| Compound | Symmetry | System | Functional | Remark | Surface energy [J m-2] |
|---|---|---|---|---|---|
| BaIrO3 | P63mc | (10-10) surface, 9.9 Å film | HSEsol | doubtful: it includes the strain energy of another functional's geometry | 0.49 |
| cubic Ag3ZnIn8 (111) | Pm-3m | thickness t = 11.3 Å | r2SCAN+D4 | - | 0.71 |
| CoNiSi4 | Pmmn | (100) surface, 5.6 Å film | SevenNet-l3i5 (machine-learned potential) | - | 1.45 |
| tetragonal Ta6Mo (001) | I4/mmm | thickness t = 11.5 Å | optPBE-vdW | doubtful: it includes the strain energy of another functional's geometry | 2.71 |
| trigonal Pt2PdSn6 (10-10) | P-3m1 | thickness t = 11.8 Å | HSE06 hybrid DFT | doubtful: it includes the strain energy of another functional's geometry | 0.78 |
| rhombohedral ErTlSe2 (11-20) | R-3m | thickness t = 4.1 Å | DFT (PBEsol) | - | 0.49 |
| cubic CaAuAgIn (110) | F-43m | thickness t = 4.9 Å | DFT (PBEsol) | - | 0.71 |
| orthorhombic MgNiSn2 (100) | Cmmm | thickness t = 11.5 Å | DFT (PBEsol) | - | 0.87 |
| Sr2ZnPBi | P21/m | (010) surface, 6.7 Å film | PBEsol+D3(BJ) | doubtful: it includes the strain energy of another functional's geometry | 1.01 |
| Sc8C2O | C2/m | (110) surface, 16.8 Å film | HSE06 hybrid DFT | doubtful: it includes the strain energy of another functional's geometry | 1.42 |
| tetragonal SrLa4Se5 (001) | I4/mmm | thickness t = 15.1 Å | DFT (PBEsol) | - | 0.58 |
| orthorhombic Cs2Pd3S4 (110) | Fmmm | thickness t = 10.8 Å | PET-OMat-S (machine-learned potential) | - | 0.63 |
| cubic MgAgBi (110) | F-43m | thickness t = 16.4 Å | r2SCAN meta-GGA | - | 0.55 |
| orthorhombic La3FeC3 (001) | Cmcm | thickness t = 10.9 Å | DFT (PBEsol) | - | 0.98 |
| tetragonal RhPt4Al5 (110) | P4/m | thickness t = 19.1 Å | r2SCAN meta-GGA | - | 1.72 |
| trigonal La2YO3 (11-20) | P-3m1 | thickness t = 10.5 Å | BEEF-vdW | doubtful: it includes the strain energy of another functional's geometry | 1.20 |